Computed values

Within r²SCAN, an O atom (neighbours Zn at 2.06 Å (which has 3 O), In at 2.12 Å (5 O), In at 2.17 Å (5 O), In at 2.33 Å (6 O); 2.72 Å from the defect) at an O vacancy (charge 0; the missing O was bonded to 1 In and 3 Zn; nearest metals Zn at 1.6 Å, Zn at 1.8 Å, Zn at 1.8 Å, In at 2.6 Å and Zn at 3.1 Å) in amorphous indium zinc oxide with an atomic In:Zn ratio of 1:3 (remark: not checked against measurements; a learned potential made the glass; with the core hole its sign may differ) is found to have an O 1s BE shift (initial state only) vs. mean O BE of the defect-free film of 0.17 eV and an initial-state O 1s core-level binding energy shift relative to the same atom in the defect-free structure of 0.15 eV. Within optB88-vdW//rev-vdW-DF2, the reaction CoCp2(g) → Co(s) + 5/3 C6H6(g) (remark: this method missed its lab check, putting depositions too far uphill) is found to have a ZPE-uncorrected reaction energy (electronic energies only) of -1.88 eV, a reaction free energy at 200 °C with each gas at 1 bar of -2.15 eV, a reaction free energy at 300 °C with each gas at 1 bar of -2.21 eV and a reaction free energy at 400 °C with each gas at 1 bar of -2.27 eV. the 8-formula-unit perovskite BaZrO3 cell containing 1 Al and 1 Ta in place of Zr atoms (lowest arrangement found, stress-free, space group P4/m, pseudocubic axes a ≤ b ≤ c) was studied in LDA (remark: the same calculation in r2SCAN+rVV10 missed its lab check; its symmetry isn't settled), where its soft TO mode frequency for E ∥ a equals 113 cm⁻¹, its frequency of the soft mode polarized along b equals 113 cm⁻¹, its ω_soft (E ∥ c) equals 114 cm⁻¹, its ratio of the soft-mode dielectric strength to the ionic permittivity along a equals 0.61, its fractional soft-mode contribution to ε_ion along b equals 0.61 and its Δε_soft/ε_ion along c equals 0.63. A pair made of a substitutional boron impurity at the silicon site and a substitutional boron impurity at the silicon site in β-SiC (3C polytype, charge -1, Cs symmetry) was studied in RPBE at r2SCAN's lattice, where its ⟨d(B–C)⟩ (3 neighbors, defect B with the smaller minimum B–C distance) equals 1.681 angstrom and its boron–carbon bond length (4th smallest at the defect center) equals 1.688 angstrom. A pair made of a substitutional sulfur impurity at the oxygen site and a substitutional aluminum impurity at the silicon site in quartz (SiO2) (P3_221) (charge +3) was studied in r²SCAN (remark: such values missed their lab check), where its O 1s binding energy shift relative to defect-free bulk in the initial-state approximation (single atom 3.4 Å from the defect centre) equals 2.41 eV, its initial-state O 1s core-level binding-energy shift relative to the perfect crystal (single atom 3.5 Å from the defect center, lower value of the 2 inequivalent sites at that distance) equals 3.08 eV, its initial-state O 1s core-level binding energy shift relative to the pristine crystal for an atom 3.5 Å from the defect center (higher value of 2 inequivalent site types at that distance) equals 4.50 eV, its initial-state O 1s core-level binding-energy shift relative to the perfect crystal (single atom 3.6 Å from the defect center, lower value of the 2 inequivalent sites at that distance) equals 2.25 eV, its initial-state O 1s core-level binding energy shift relative to the pristine crystal for an atom 3.6 Å from the defect center (higher value of 2 inequivalent site types at that distance) equals 3.14 eV and its O 1s binding energy shift relative to defect-free bulk in the initial-state approximation (single atom 3.8 Å from the defect centre) equals 4.38 eV. Interstitial I in Ni3Si (Pm-3m) (most stable site, I takes a site of Si and pushes that atom out, I next to 12 Ni, host Ni/Si displaced off the lattice sites) was studied in r²SCAN, where its I Bader charge equals 0.01 e and its QTAIM atomic basin volume of I equals 16.8 Å3. Within r2SCAN+rVV10, rock salt Al0.67Sc0.33N with Mg on 8.33% of the cation sites and Si on 8.33% of the cation sites (stress-free, one quasi-random Al24Sc16Si4Mg4N48 cell) is found to have an effective coordination number of Al of 5.7, a d_mean(Al), bond length of 2.062 angstrom, an effective coordination number of Sc of 5.8, a d_mean(Sc), bond length of 2.165 angstrom, an effective coordination number of Mg of 5.8 and a d_mean(Mg), bond length of 2.161 angstrom. A Zn atom (bonded to 4 O; 2.38 Å from the defect) at interstitial H (charge -1; as a hydroxyl; nearest metals Zn at 2.4 Å, Zn at 2.4 Å, Zn at 2.4 Å, Ga at 2.6 Å and In at 2.7 Å) in amorphous In-Ga-Zn oxide (In:Ga:Zn = 1:3:2) was studied in HSE06 on r2SCAN geometries (remark: such values missed their lab check; a learned potential made the glass; metals trap two of the electrons, and in HSE06 such forms are almost never as stable as charge +1; includes a lasting rearrangement of the glass), where its C_Q (e²qQ/h) of ⁶⁷Zn equals -26.3 MHz.